Simulation summary

Q: What does r²SCAN give for cleavage on the (111) plane of Al in Fm-3m (cut between atomic planes 2.30 Å apart) (remark: not checked against measurements)?
A: The relaxed W_sep (1×1 cell, total for the two surfaces) is 1.884 J/m², the ideal work of separation W_sep to create two unrelaxed surfaces is 1.888 J/m², the theoretical cohesive strength for rigid-block separation is 13.7 GPa, the opening δ at σ_max is 0.49 Å and the ideal work of separation per severed bond (no relaxation) is 0.27 eV.